Simulation summary

According to GGA-PBEsol, Ca2Zn2AsS2Cl (space group Imm2, #44) (remark: doubtful) has an average high-frequency dielectric constant of 8.518 and a polarization-averaged long-wavelength refractive index of 2.918.
At the HSE06 level, Y4CNO2 (space group I4/mmm, #139) shows a D(E) averaged from about 0.2 eV below to about 0.2 eV above E_F of 0.151 states/eV per atom.
According to mBEEF, Zr2Hf3Ir (space group R-3m, #166) has an E_form of -0.4 eV/atom.
According to TASK, LuAgSe2 (space group P2/m, #10) has a computed smallest direct gap of 2.624 eV.
At the HSE06 level, Li2SiS3 (space group Cmc2_1, #36) (P = 4 GPa) shows a computed smallest direct gap of 4.389 eV.
At the vdW-DF-C09 level, SrPtZnAl2 (space group I4mm, #107) shows a D(E) averaged from about 0.2 eV below to about 0.2 eV above E_F of 0.520 states/eV per atom.
At the GGA-PBEsol level, Pt4BP (space group P4/mmm, #123) shows a D(E) averaged from about 0.2 eV below to about 0.2 eV above E_F of 0.282 states/eV per atom, an isotropically averaged Drude plasma energy of 5.711 eV, an in-plane Drude plasma frequency of 5.055 eV, a c-axis unscreened plasma energy of 6.837 eV, a direction-averaged ρλ of 12.09 10⁻¹⁶ Ω m² and an ab-plane ρ × λ of 17.02 10⁻¹⁶ Ω m².
According to optB86b-vdW, Mg2CdSe2Te (space group Cmc2_1, #36) has a directionally averaged hole effective mass (harmonic mean) of 0.445 m₀.
At the GGA-PBEsol level, MgTiRhIn (space group F-43m) shows a C44 of 71.03 GPa, a Hill-averaged Poisson ratio of 0.364, a polycrystalline P-wave velocity of 4.981 km s⁻¹, a polycrystalline shear wave velocity of 2.304 km s⁻¹ and a θ_D from elastic constants of 304.6 K.
At the HSE06 level, hcp gold (-0.5% [11-20] uniaxial strain) shows a D(E) averaged from about 0.2 eV below to about 0.2 eV above E_F of 0.263 states/eV per atom and an average Fermi velocity of 14.27 10⁵ m/s.
According to SevenNet-0 (machine-learned potential), SbNbO4 (space group Cmc2_1, #36) has an E_form of -2.1 eV/atom.
According to LDA (VWN), Al3PAs2 (space group P3m1, #156) (P = 1.5 GPa) has a computed smallest direct gap of 2.152 eV.